Task: estimate the RPBE on rescaled PBEsol geometries result for the Bi solute atom at the (111) surface of Cu (Fm$\bar{3}$m) (unreconstructed vicinal (557) surface, A-type steps, terrace width 12.4 Å, one Bi per 7.6 Å of step length, relative to Bi substituting for a surface Cu atom at the terrace center) (remark: not checked against measurements).
Answer: relative energy of the solute on a step-edge Cu lattice site -0.41 eV, E$_{site}$ (solute replacing top-layer Cu at the step foot) 0.46 eV, site energy E$_{site}$ as an adatom attached to the step edge (bulk reference for the extra host Cu atom) -0.32 eV and site energy as a terrace adatom (extra Cu atom referenced to the bulk) 0.30 eV